First-principles data

Formula & Space group & Method & Remark & Top optical phonon [cm⁻¹] \\
\hline
TlAsP$_{2}$Se$_{6}$ & P2$_{1}$ & MACE-MPA-0 (machine-learned potential) & without LO-TO splitting & 471 \\
Ni$_{2}$Te$_{3}$ & R$\bar{3}$ & MACE-MPA-0 (machine-learned potential) & without LO-TO splitting & 183 \\